## Mg1 O3 Sn2 in P2₁/m, no. 11, neutral Va(O) (next to 4 Sn), relative to the pure elements, supercell of 24 atoms
PBE+D3(BJ) results
E_f: 3.83 eV

## Br1 P1 Ti1 in P3m1, no. 156, neutral Va(Ti), relative to the pure elements, supercell of 27 atoms
PBE+D3(BJ) results
E_f: 3.72 eV

## Na2 O1 Sb2 Ti2 in I4/mmm, no. 139, neutral Va(Na), relative to the pure elements, supercell of 35 atoms
GGA-PBEsol results
E_f: 0.97 eV

## Ge2 N8 Si3 Sn1 in Pm, no. 6, neutral Va(N) (site 5 of 8), relative to the pure elements, supercell of 28 atoms
PET-OMat-S+D3(BJ) (machine-learned potential) results
E_f: 2.70 eV

## Hf1 O8 Zr3 in I4̄2m, no. 121, neutral Zrᵢ, relative to the pure elements, supercell of 24 atoms
SevenNet-l3i5+D3(BJ) (machine-learned potential) results
E_f: 3.30 eV

## GeSi9 in Cm, neutral Si vacancy (site 7 of 9), 30-atom cell, Si-rich
DFT-LDA results
remark: doubtful: it includes the strain energy of another functional's geometry
E_f: 3.73 eV

## C4 Ge1 Si3 Sn2 in Cm, no. 8, neutral Krᵢ, relative to the pure elements, supercell of 30 atoms
PET-OMat-S (machine-learned potential) results
E_f: 6.03 eV

## Ge1 O8 Si3 in C2/m, no. 12, neutral Ge(Si) (site 2 of 2), relative to the pure elements, supercell of 36 atoms
SevenNet-l3i5 (machine-learned potential) results
E_f: 3.15 eV

## Br6 Rb2 Sb1 in Fm3̄m, no. 225, neutral Brᵢ, relative to the pure elements, supercell of 36 atoms
RPBE results
remark: doubtful: it includes the strain energy of another functional's geometry
E_f: 1.25 eV

## Co3 Ni1 Si8 in Pm3̄m, no. 221, neutral Va(Co), relative to the pure elements, supercell of 24 atoms
MACE-MPA-0 (machine-learned potential) results
E_f: 3.00 eV

## AuGa8Sb in C2, neutral Ga vacancy (3-fold site), 30-atom cell, from the pure elements
GGA-PBE results
E_f: 0.41 eV

## Ga4Al4As3Sb5 in P1, neutral As-on-Al antisite (site 1 of 4), 32-atom cell, from the pure elements
GGA-PBEsol results
remark: doubtful: it includes the strain energy of another functional's geometry
E_f: 1.24 eV

## Cd1 Ga2 Li1 in P2/m, no. 10, neutral Va(Li) (site 2 of 2), relative to the pure elements, supercell of 24 atoms
MACE-MPA-0 (machine-learned potential) results
E_f: 0.84 eV

## Mo1 S2 Se2 W1 in P3m1, no. 156, neutral W(Mo), relative to the pure elements, supercell of 24 atoms
PET-OMAD-S+D3(BJ) (machine-learned potential) results
E_f: 0.27 eV

## WMoN2 in Pmm2, neutral Mo vacancy (site 1 of 2), 32-atom cell, from the pure elements
GGA-PBEsol results
E_f: -0.50 eV

## Al2 B1 Ga1 N4 in Pm, no. 6, neutral Va(B), relative to the pure elements, supercell of 32 atoms
r²SCAN+rVV10 results
remark: doubtful: a reported test of magnetic order or of stability may not show what is said of it
E_f: 4.67 eV